Task: estimate the optB86b-vdW on r²SCAN geometries result for dissolved V in CuAl2 in I4/mcm (rich limits set by the pure elements or spontaneous vacancies, ignoring other compounds) (remark: the same calculation in r2SCAN missed its lab check; this route is in doubt).
Answer: activation energy for Al-vacancy-mediated diffusion at equilibrium under Cu-rich conditions, referenced to the most stable site 1.79 eV and activation energy for Al-vacancy-mediated diffusion at equilibrium under Al-rich conditions, referenced to the most stable site 2.13 eV